{"compound": "first intermediate in the aqueous cleavage of the Ti-N bond of TiF3-NHTi(OH)3 (a cluster model of the oxidised surface of a nitride of Ti) by H2O2 (keeping its O-O bond)", "system": "3 further explicit waters, etchant at 1 mol/L, a path on which the metal first binds the new group; at this point: with the bond whole and a new group other than water on the metal", "method": "ωB97M-V/SMD//B3LYP-D4", "Wiberg bond order between the central Ti and the leaving N": 0.47, "q_IAO(central Ti) [e]": 1.61, "IAO atomic charge on the departing N atom [e]": -0.94}